Calculations on (C₁₂H₁₀O₄N₂)Cl₂ in C2, no. 5 with r²SCAN+rVV10 yield an average QTAIM charge of C of 0.48 e, an average QTAIM charge of H of 0.33 e, an average QTAIM charge of O of -1.22 e, an average QTAIM charge of N of -1.37 e and an average QTAIM charge of Cl of -0.75 e. With HSE06, we obtain for BaPt(PO₄)₂ in C2/m, no. 12 a calculated minimum vertical gap between the valence and conduction bands of 3.73 eV, a calculated energy gap including spin-orbit interaction of 3.53 eV and a calculated SOC-corrected minimum direct gap of 3.75 eV. With r²SCAN, we obtain for CaTcIrSi₂ in I-4m2, no. 119 a Tc quadrupolar coupling constant CQ (absolute value) of 31.6 MHz, a highest nuclear quadrupole resonance frequency of technetium of 5.27 MHz, a zz component of the Si electric-field-gradient tensor in its principal axis system of -2.55 ×10²¹ V/m² and an asymmetry parameter of the electric field gradient at Si of 0.93. With r²SCAN, we obtain for Na₂NiSeS in Cmc2₁, no. 36 an electron effective mass along a of 0.35 m₀, an electron mass parallel to the c-axis of 2.0 m₀ and an electron effective mass me* along the b direction of 6.9 m₀. Calculations on alpha-zirconium phosphate (Zr(HPO₄)₂·H₂O) with r²SCAN+rVV10 yield a cell volume per atom of 10.7 Å3/atom. With r²SCAN+rVV10, we obtain for Ba₂GaGeP in P2₁/m, no. 11 an elastic tensor component C11 of 43.3 GPa, an elastic tensor component C12 of 15.2 GPa, an elastic tensor component C13 of 25.2 GPa, an elastic tensor component C22 of 83.7 GPa, an elastic tensor component C23 of 19.2 GPa and an elastic tensor component C33 of 57.1 GPa. Calculations on C₁₃H₁₁Cl₂NO₂S in P-1, no. 2 with r²SCAN+rVV10 yield a zz component of the N electric-field-gradient tensor in its principal axis system of -9.73 ×10²¹ V/m², an asymmetry parameter of the electric field gradient at N of 0.32, a N quadrupolar coupling constant CQ (absolute value) of 4.81 MHz, a highest nuclear quadrupole resonance frequency of nitrogen of 3.99 MHz, a zz component of the S electric-field-gradient tensor in its principal axis system of 4.22 ×10²¹ V/m² and an asymmetry parameter of the electric field gradient at S of 0.19. With r²SCAN, we obtain for Li₆Nb₂O₇ in P-1, no. 2 an elastic tensor component C44 of 60.8 GPa, an elastic tensor component C55 of 39.4 GPa, an elastic tensor component C66 of 84.0 GPa, an elastic tensor component C14 of -6.8 GPa, an elastic tensor component C15 of -22.5 GPa and an elastic tensor component C16 of -14.4 GPa. Calculations on KLi₂TlF₆ in R3, no. 146 with r²SCAN yield a ΔEf of -2.66 eV per atom. With r²SCAN+rVV10, we obtain for PrICl₂ in P2₁/m, no. 11 a density of states effective mass for electrons of 1.1 m₀, a CB effective density of states at room temperature of 2.9e+19 per cm³, an energy distance from the lowest conduction band to the next of 0.15 eV, a hole mass of 2.1 m₀, a hole density-of-states effective mass of 4.4 m₀ and a valence band effective density of states Nv at room temperature of 2.3e+20 per cm³. With r²SCAN, we obtain for ZrRhIn in Pnma, no. 62 a volume-normalised absorption cross-section of a small spherical particle in water over 400–700 nm of 13 μm²/μm³ and a volume-normalised absorption cross-section of a small spherical particle in water over 700–1350 nm of 4.8 μm²/μm³. Calculations on ordered CoSn₀.₅Ge₀.₅ in P2₁/c, no. 14 with r²SCAN yield a calculated Eg of 0.00 eV. Calculations on In₂Ta₂NbSe₆ in R32, no. 155 with r²SCAN yield a bulk modulus B of 28 GPa. Calculations on LiGdCl₄ in I4₁/a, no. 88 with r²SCAN yield an E_VBM − E_VBM(opposite spin) of 0.02 eV. Calculations on Dy₄O₄(BO₃)Cl in P2₁/c, no. 14 with r²SCAN yield a ⟨V_Bader⟩(Dy) of 13.7 Å^3, a ⟨V_Bader⟩(B) of 1.5 Å^3, a ⟨V_Bader⟩(O) of 14.0 Å^3 and a ⟨V_Bader⟩(Cl) of 27.0 Å^3. With HSE06, we obtain for Li₄NBr in R-3m, no. 166 a calculated Eg of 2.77 eV. Calculations on Ca₂SCl₂ in R-3m, no. 166 with HSE06 yield a calculated minimum vertical gap between the valence and conduction bands of 5.43 eV and a calculated energy gap including spin-orbit interaction of 4.83 eV. Calculations on ScWB₄ in Immm, no. 71 with r²SCAN yield a zz component of the Sc electric-field-gradient tensor in its principal axis system of 1.81 ×10²¹ V/m², an asymmetry parameter of the electric field gradient at Sc of 0.38, a Sc quadrupolar coupling constant CQ (absolute value) of 9.61 MHz, a highest nuclear quadrupole resonance frequency of scandium of 2.03 MHz, a zz component of the W electric-field-gradient tensor in its principal axis system of -10.1 ×10²¹ V/m² and an asymmetry parameter of the electric field gradient at W of 0.75. Calculations on NbPOCl8 in Pnma with r²SCAN + spin-orbit coupling yield a valence-band spin splitting Δv of 0.00 meV, a spin-splitting coefficient αVB of 0.00 eV Å, a conduction band spin-splitting energy of 0.00 meV and a CB spin-splitting coefficient α of 0.00 eV Å. Calculations on CrMn₂Zn in Fm-3m, no. 225 with r²SCAN yield a PDOS(EF) of chromium 3d orbitals per eV per atom of Cr of 0.47, a PDOS(EF) of manganese 3d orbitals per eV per atom of Mn of 0.32 and a PDOS(EF) of zinc 3d orbitals per eV per atom of Zn of 0.012. Calculations on dihafnium sulfide (Hf₂S) in P-3m1, no. 164 with r²SCAN yield an average interband contribution to Im(ε) in the 800–2500 nm range of 22. With r²SCAN+rVV10 shifted to the HSE06 gap, we obtain for C₁₁H₁₈N₄O₂S₂ in P-1, no. 2 a direct absorption edge (α = 1 μm⁻¹) of 3.55 eV, a calculated absorption onset relative to the band gap of 0.04 eV, a direct absorption edge (α = 10 μm⁻¹) of 3.64 eV, an α_dir(589 nm) of 0.00 per μm and an ideal solar cell efficiency for a 0.5 μm thick absorber with direct absorption only of 1.1 %. With r²SCAN, we obtain for Pt₅Se₄ in P2₁/c, no. 14 a bare Drude plasma energy of 3.37 eV, a lowest bare plasma energy over all polarisations of 2.81 eV, a LSPR quality factor −ε′/ε″ (λ = 633 nm) of 0.14, a total solar absorptance of an opaque surface of 42 %, a fraction of daylight transmitted by a 10-nm-thick film of 26 % and an average interband contribution to Im(ε) in the 800–2500 nm range of 37. Calculations on K₂Pt(H₂O₂)(CN)₄ in C2/c, no. 15 with r²SCAN yield an elastic tensor component C44 of 6.3 GPa, an elastic tensor component C55 of 8.4 GPa, an elastic tensor component C66 of 8.4 GPa, an elastic tensor component C15 of 1.1 GPa, an elastic tensor component C25 of -2.9 GPa and an elastic tensor component C35 of -1.7 GPa.